{"formula": "low-density a-InGaZnO4 model with ρ = 5.24 g·cm⁻³", "case": "Zn atom (bonded to 4 O; 3.32 Å from the defect) at an O vacancy holding one H (charge +1; as H on metal; the missing O was bonded to 2 Ga and 2 Zn; nearest metals Ga at 1.8 Å, Ga at 1.9 Å, Zn at 2.6 Å, Zn at 3.3 Å and Zn at 3.6 Å)", "xc": "r2SCAN meta-GGA", "remark": "such values missed their lab check; a learned potential made the glass; the sign means little, as η is near 1", "⁶⁷Zn C_Q [MHz]": 38.5, "EFG asymmetry parameter η": 0.91}